First-principles data

Formula & Symmetry & Functional & Heat of formation [eV/atom] \\
\hline
Li2GeS3 & Cmc21 & PBEsol & -0.9 \\